Simulation summary

GGA-PBEsol run on Mg4SeTe3 [No. 121], -0.8% equibiaxial strain in (001) finished: volume per atom = 31.3 A^3/atom
GGA-PBEsol run on RhPtSi [No. 216] finished: compression modulus = 235 GPa